MgGa2S4 (R-3m) by r2SCAN+rVV10 with independent particles and HSE06's gap, where absorption reaches 1 per μm (remark: 0.93 eV above the gap) → optical absorption edge taken at α = 1 μm⁻¹ 3.22 eV
LiTiNiGa (F4̄3m) by r2SCAN+rVV10 → static dielectric constant κ 31.9
Th₃ScPb₃Bi (R3m) by DFT-r2SCAN → V/N 32.3 Å^3/atom
NaBaFeH7 (Pmn21) by DFT-r2SCAN → net magnetization 0.00 μB per atom
Ag2ZnCl4 (Pmn21) by r2SCAN+rVV10 → net magnetization 0.00 μB per atom
LiCdGaF₆ (P3̄1c) by DFT-PBE → V/N 12.0 Å^3/atom
double perovskite Ba2ScNbO6 (Fm-3m) by DFT-r2SCAN → static dielectric constant κ 47.8; vs expt.: Ba2ScNbO6 (phase not stated): static permittivity = 35.7 (ceramic, microwave)
LiAgBr₂ (P4/mmm) by DFT-r2SCAN → V/N 23.1 Å^3/atom
Hf₃InB (Pm3̄m) by DFT-PBEsol → electrical resistivity due to phonon scattering at room temperature along the least resistive direction 45.88 μΩ-cm, ρ_max/ρ_min over crystal directions 1.00, electron-phonon resistivity at 77 K in the Ziman approximation 9.43 μΩ-cm, phonon-limited temperature coefficient of resistivity α (300 K) 0.36 % per K, Drude transport lifetime τtr at room temperature 8.3 fs, PBEsol plasma energy 3.58 eV
Mg₂Al₂Se₅ (P3̄m1) by optB86b-vdW → V/N 23.4 Å^3/atom
YTi₂O₅F (Cm) by DFT-r2SCAN → enthalpy of formation -3.62 eV per atom
SrGaCl₃ (R3c) by DFT-HSE06 → theoretical smallest direct band-gap energy Eg,dir 4.95 eV
Nb₆HgIn (Pm3̄) by DFT-PBEsol → enthalpy of formation 0.03 eV per atom
Mg7HgTa4O18 (P3) by r2SCAN+rVV10 → V/N 10.9 Å^3/atom
FeCu3 (P4/mmm) by DFT-r2SCAN → enthalpy of formation 0.18 eV per atom
TmRu₃B₂ (P6/mmm) by DFT-r2SCAN → r2SCAN full-QHA average linear CTE at room temperature 10.6 ppm/°C, percentage of the positive CTE contribution offset by negative-Grüneisen modes at room temperature (r2SCAN) 0.0 %
CsAsSe₂ (Cm) by an optimally tuned hybrid (PBE-based, with a spin-orbit correction) → theoretical difference between the minimum direct gap and the fundamental gap with the optimally tuned hybrid functional 0.31 eV
La₂IrAs (Fm3̄m) by optB86b-vdW → ρ_calc 9.36 g/cm^3, N(EF) 0.03 per eV per atom
Bi₁₂SnO₂₀ (I23) by DFT-r2SCAN → net magnetization 0.00 μB per atom
LaCl₂ (I4/mmm) by DFT-r2SCAN → line resistivity at 8 nm linewidth and 300 K (square cross-section, r2SCAN) 37.6 μΩ-cm
Li₂CuSiP (Amm2) by DFT-r2SCAN → enthalpy of formation -0.24 eV per atom
RhIrB2 (P-6m2) by DFT-PBEsol → line resistivity at 8 nm linewidth and 300 K (square cross-section) 12.7 μΩ-cm
LaRh₃C (Pm3̄m) by DFT-r2SCAN → resistivity ρ at 300 K 31.1 μΩ-cm
La3TlN (Pm-3m) by r2SCAN+rVV10 → net magnetization 0.00 μB per atom
In7Te10 (R32) by r2SCAN+rVV10, averaged at 300 K → average hole effective mass 2.74 m0
RbSb(PF₆)F₃ (R3m) by DFT-HSE06 → theoretical smallest direct band-gap energy Eg,dir 7.33 eV
Zr2ZnAl3 (R-3m) by DFT-r2SCAN → enthalpy of formation -0.58 eV per atom
Li₇Sc₇Al₆ (P4/mmm) by DFT-PBEsol → net magnetization 0.00 μB per atom
SrLaFe₂N₃ (C2) by r2SCAN, averaged at 300 K → average hole effective mass 1.60 m0
K3InP2 (Ibam) by an independent-particle absorption spectrum (r2SCAN+rVV10, shifted to HSE06's gap) (remark: by direct transitions alone, 0.16 eV above the indirect gap) → optical absorption edge taken at α = 1 μm⁻¹ 1.79 eV
RaBe₂Cl₆ (P1) by r2SCAN+rVV10 → V/N 23.0 Å^3/atom
Li2SrCu2P2 (R-3m) by r2SCAN+rVV10 → net magnetization 0.00 μB per atom